Computed values

Task: estimate the LAK result for Sn₂Si₃C₄Ge (#156) (remark: doubtful: it includes the strain energy of another functional's geometry).
Answer: formation energy 0.3 eV per atom

Task: estimate the SevenNet-l3i5 (machine-learned potential) result for CoPt2NiAl4 (Pm).
Answer: formation energy -0.8 eV per atom

Q: What does DFT (PBE) give for Ta₆AlSb (#200)?
A: The formation energy is -0.1 eV per atom.

Q: What does r2SCAN meta-GGA give for Ga₂AlSbAs₂ (#6)?
A: The formation energy is -0.4 eV per atom.